{"formula": "SrZn2F6", "sg": "C2/m", "xc": "RPA@r2SCAN", "formation energy [eV per atom]": -3.08}